Simulation summary

a bilayer of GaSe-type GaInS2 (S-In-Ga-S from the bottom) on GaSe-type GaInS2 (S-Ga-In-S from the bottom) midway between AbbA BaaB and AbbA CbbC stacking, sites lettered from the bottom, anions in capitals; LDA (remark: not checked against measurements); ΔE relative to AbbA BaaB stacking: 16.34 meV per unit cell; vdW gap d$_{vdW}$ (atomic plane to atomic plane): 3.026 angstrom